{"compound": "intermetallic Cu3Sn", "space_group": "P63/mmc", "system": "dilute limit of Pd doping", "method": "r2SCAN meta-GGA", "enthalpy of solution of Pd substituting for Cu [eV]": -0.80, "E_sol(Pd_Cu) at the solubility limit [eV]": 0.22, "change in supercell volume on replacing one copper atom with palladium [Å3]": 3.1, "solute–vacancy binding energy of Pd substituting for Cu [eV]": -0.01}